Within RPBE//rev-vdW-DF2, H–Si bond cleavage in adsorbed SiH on Ru(10-11), leaving H* and Si* (remark: the saddle is mainly another motion than the bond's breaking) is found to have a reaction barrier measured from the adsorbed reactant of 0.57 eV. Within r²SCAN, TiSi2 [Fddd] (C54 crystal, b axis shortest and c longest, [110](001) shear loading, all stresses but the applied shear relaxed) is found to have a volumetric strain at a shear strain of 1.4% of 0.0 %, a volumetric strain at a shear strain of 3.5% of 0.0 %, a volumetric strain at a shear strain of 7% of 0.0 %, a volumetric strain at a shear strain of 10.5% of 0.0 %, a volumetric strain at a shear strain of 14% of 0.1 % and a volumetric strain at a shear strain of 17.5% of 0.2 %. Within scalar-relativistic r2SCAN, a two-atom system of uncharged As and Ba in free space (lowest electronic state found, head-on collision, vs. center-of-mass energy) (remark: not checked against measurements) is found to have a closest-approach distance at 1 eV of 2.065 angstrom, a closest-approach distance at 3 eV of 1.961 angstrom, a closest-approach distance at 10 eV of 1.758 angstrom, a closest-approach distance at 30 eV of 1.506 angstrom, a closest-approach distance at 100 eV of 1.199 angstrom and a closest-approach distance at 300 eV of 0.924 angstrom. The reaction P=O + HF → P(F)-OH of one molecule with one P=O bond in glassy phosphosilicate network of composition Si32P4O74 with 0.125 P atoms per Si (at a 1.45 Å bond chosen as representative, where the P under attack has four O neighbors at 1.45, 1.55, 1.55 and 1.59 Å and the O of the double bond is bonded to 1 P) was studied in r2SCAN+rVV10 (remark: barely checked against measurements; the glass is a bond-switching model; probably about 0.2 eV too low, to judge by coupled cluster on molecules), where its TS energy (relative to the isolated molecule and bare glass) equals 0.49 eV and its activation barrier ΔE‡ referenced to the molecule's most stable precursor state at the bond equals 1.25 eV. Within PBEsol on HSE06 geometries, the V_Zn–Al_Ga complex in InGaZnO4 [P2/m] (Ga and Zn ordered in rows, charge -1, spin 1/2, about C1 symmetry, nucleus: O with 2 Ga at 1.87 to 2.15 Å and 2 Zn at 2.00 to 2.03 Å, 2.54 Å from the atom with the most spin) (remark: this charge is never the stable one) is found to have an isotropic hyperfine parameter a for ¹⁷O of -2.85 MHz, a uniaxial hyperfine constant b of the oxygen-17 nucleus (A∥ = a + 2b) of -12.2 MHz, a ¹⁷O nuclear quadrupole coupling e²Qq/h of -2.48 MHz and a net spin within the atom's Voronoi cell of 0.073 electrons. Within LAK on r2SCAN geometries, an O atom (bonded to 1 In and 2 Zn; 2.65 Å from the defect) at an O vacancy holding two H (charge 0; as two H on metals; the missing O was bonded to 1 In and 3 Zn; nearest metals Zn at 2.1 Å, Zn at 2.1 Å, Zn at 2.3 Å, In at 2.3 Å and Zn at 3.2 Å) in amorphous oxide of In and Zn in the atomic ratio 1:3 (remark: such values missed their lab check; a learned potential made the glass) is found to have a C_Q(¹⁷O) of 4.55 MHz. one Cu atom on free-standing intact monolayer h-BN under 4% biaxial tension was studied in rev-vdW-DF2 on r2SCAN+rVV10 geometries (remark: the same calculation in r2SCAN+rVV10 missed its lab check), where its E_sheet + E_free atom − E_sheet+atom at the most stable site equals 0.42 eV and its penetration transition-state energy vs. free atom equals 4.99 eV. The Ti-C pair (Ti on Al's site and interstitial C) in CuAl2 [I4/mcm] (θ phase structure, 96-site supercell) was studied in r²SCAN, where its Ti–C separation in the most stable configuration found equals 4.62 angstrom. Within ωB97M-V//r2SCAN+rVV10, the etch reaction ZnO(s) + 2 HCl(g) + DME(g) → ZnCl2(DME)(g) + H2O(g) (DME = 1,2-dimethoxyethane) of ZnO in its bulk form [P63mc] (remark: only r2SCAN+rVV10 has a lab check's verdict) is found to have an overall ΔE per removed atom of -1.13 eV. Within PBEsol, Mo on C's site in 4H-SiC [P63mc] (4H polytype, hexagonal (h) C site, charge +2, Mo relaxed off the site, like an interstitial beside a vacancy) (remark: from a small supercell, whose images affect the defect strongly) is found to have a Mo self-force constant along the softest principal axis of 19.9 eV/Å², an on-site force constant of Mo along the intermediate principal axis of 37.5 eV/Å² and a Mo self-force constant along the stiffest principal axis of 38.1 eV/Å². The F–vacancy complex in Co [Fm-3m] (ferromagnetic state, vacancies in thermal equilibrium, HF and H2 partial pressures both 1 bar, provided no compound forms) was studied in r2SCAN on rescaled RPBE geometries (remark: not checked against measurements; this functional tends to overestimate metals' moments), where its log10 of the equilibrium concentration of dissolved F in atoms per host atom at 100 °C equals -45.6, its log10 of the equilibrium concentration of dissolved F in atoms per host atom at 400 °C equals -26.5 and its log10 of the equilibrium concentration of dissolved F in atoms per host atom at 800 °C equals -17.6. Within RPBE ΔSCF on r2SCAN+rVV10 geometries, a surface Ir atom (bonded to 9 Ir, and to N of the adsorbate; 0.1 Å above the adsorbate-free surface's top heavy atom; one of 2 alike) beside intact adsorbed Sn(NMe2)4 on pristine iridium (111) substrate (adsorption density 0.98 nm⁻²) (remark: its lab check passed, but had no case like this; partly dissociated, with a bond stretched by over 18%; at best metastable, as a reacted form is lower) is found to have an Ir 4f7/2 core-level binding energy relative to E_F (calibrated against one experimental peak) of 60.69 eV and an Ir 4f7/2 core-level shift with respect to the substrate line of -0.12 eV.